DFT results

Compound	Space group	Case	Theory	Remark	Lowest principal value of the saddle's elastic dipole less the ground state's orientation average (positive if it expands the crystal) [eV]	Middle principal value of the saddle's elastic dipole less the ground state's orientation average (positive if it expands the crystal) [eV]	Highest principal value of the saddle's elastic dipole less the ground state's orientation average (positive if it expands the crystal) [eV]
Au (gold)	No. 225	vacancy-assisted diffusion of substitutional Co on Au sites, path: the lowest for long-range travel	DFT-PBEsol	a rival form or path lies close; this method missed its lab check	1.9	3.3	7.4
diamond cubic Si	Fd-3m	Al migration by the vacancy mechanism, path: the lowest for long-range travel, on Si's site, paired with a vacancy of Si, charge 0	DFT-PBEsol	the same calculation in r2SCAN missed its lab check	-5.4	1.5	8.3
zinc-blende gallium arsenide	No. 216	interstitial Mn diffusion, path: the lowest for long-range travel, charge +2	DFT-HSE06	the same calculation in r2SCAN missed its lab check	-0.4	2.6	2.6
body-centered cubic molybdenum	-	vacancy-assisted diffusion of substitutional Ni on Mo sites, path: the lowest for long-range travel	DFT-r2SCAN	the same calculation in PBEsol missed its lab check	-4.4	0.3	1.8
body-centered cubic tungsten	-	interstitial N diffusion, path: the lowest for long-range travel	DFT-PBEsol	this method missed its lab check	-1.7	5.6	5.6
β-silicon carbide	-	interstitial Li diffusion, path: the lowest for long-range travel, charge +1	DFT-HSE06	not checked against measurements	-4.2	5.4	5.4
beta-Ga2O3	C2/m	Ti migration by the interstitial mechanism, path: the lowest for long-range travel along one line, charge +4	DFT-PBEsol	a rival form or path lies close; not checked against measurements	-9.7	-0.6	18.8
anatase titanium dioxide	No. 141	interstitial Ge diffusion, path: the lowest for long-range travel, charge +4	DFT-r2SCAN	not checked against measurements	-4.2	-1.7	2.6
θ-Al2O3	C2/m	Cu migration by the interstitial mechanism, path: the lowest for long-range travel along one line, charge +1	DFT-r2SCAN	not checked against measurements	-1.0	-0.9	0.2
bixbyite indium(III) oxide	-	interstitial Mn diffusion, path: the lowest for long-range travel, charge +2	DFT-HSE06	the supercell may bias an open shell's anisotropy; not checked against measurements	-1.7	7.7	11.8
rutile GeO2	P42/mnm	Si migration by the vacancy mechanism, path: the lowest for long-range travel along one line, on Ge's site, paired with a vacancy of Ge, charge -4	DFT-PBEsol	a rival form or path lies close; not checked against measurements	-3.9	6.4	20.7
monoclinic HfO2	P21/c	N migration by the vacancy mechanism, path: the lowest for long-range travel along one line, on O's site, paired with a vacancy of O, charge -1	DFT-HSE06	a rival form or path lies close; not checked against measurements	-5.2	-1.4	3.6
diamond-cubic Ge	Fd-3m	H migration by the interstitial mechanism, path: the lowest for long-range travel, charge -1	DFT-HSE06	the same calculation in r2SCAN missed its lab check	-3.8	1.9	1.9
fcc copper	-	vacancy-assisted diffusion of substitutional Ta on Cu sites, path: the lowest for long-range travel	DFT-r2SCAN	a rival form or path lies close; the same calculation in PBEsol missed its lab check	-6.3	0.3	4.6
Al	Fm-3m	N migration by the interstitial mechanism, path: the lowest for long-range travel	DFT-PBEsol	this method missed its lab check	-3.6	1.1	1.5
rock-salt titanium nitride	-	vacancy-assisted diffusion of substitutional S on N sites, path: the lowest for long-range travel	RPBE	a rival form or path lies close; not checked against measurements	-10.0	0.2	26.6
MnP-type nickel monosilicide	-	interstitial B diffusion, path: the lowest for long-range travel along one line	DFT-PBEsol	a rival form or path lies close; not checked against measurements	-4.9	4.9	13.6
CuAu-I ordered InGaAs2	No. 115	interstitial H diffusion, an ordered alloy, path: the lowest for long-range travel along one line, charge +1	DFT-HSE06	a rival form or path lies close; not checked against measurements	-8.2	-1.4	-0.9
zinc-blende indium phosphide	-	vacancy-assisted diffusion of substitutional Ge on In sites, path: the lowest for long-range travel, charge -2	DFT-HSE06	the same calculation in r2SCAN missed its lab check	-4.1	-2.8	5.3
low quartz (silica)	-	interstitial K diffusion, path: the lowest for long-range travel along one line, charge +1	DFT-PBEsol	depends on the cell's size; not checked against measurements	-3.4	0.8	4.7
β-silicon nitride	-	interstitial O diffusion, path: the lowest for long-range travel along one line, charge -2	DFT-HSE06	a rival form or path lies close; not checked against measurements	-8.2	-3.1	1.5
wurtzite GaN	P63mc	As migration by the interstitial mechanism, path: the lowest for long-range travel within one plane, charge +3	DFT-r2SCAN	a rival form or path lies close; not checked against measurements	-15.0	2.2	14.6